Simulation summary

crystal; space group; theory; volume [Å3/atom]
CdNa2Br3Cl; Amm2; DFT-LDA; 26
disilicon carbide (Si2C); I4_1/amd; r2SCAN meta-GGA; 13
BeCdHg3S5; P1; GGA-PBEsol; 22
beryllium selenide (BeSe); P-3m1; PET-OMat-S+D3(BJ) (machine-learned potential); 18